Simulation summary

At the r2SCAN+rVV10 level, TaHf3S6TeSe in Cm (remark: doubtful: it includes the strain energy of another functional's geometry) shows a mixing enthalpy with respect to C2/m Hf3TaS6Se2 and C2/m Hf3TaS6Te2 of 2.336 meV/atom.